Calculated properties

compound & symmetry & system & theory & result \\
\hline
Ga$_2$Al$_2$In$_2$Te$_5$Se & No. 8 & uniaxial strain ∥ [010]: +1.5% & HSE06+D3 & cell parameter a 17.85 Å; b-axis lattice constant 4.167 Å; lattice parameter c 10.73 Å; calculated density 4.901 g/cm³; mean nearest-neighbor separation 2.615 Å; smallest first-neighbour distance of gallium 2.428 Å \\
Mn$_2$Cl$_2$BrI & No. 8 & ferromagnetic alignment & rev-vdW-DF2 & volume 26.0 A^3/atom \\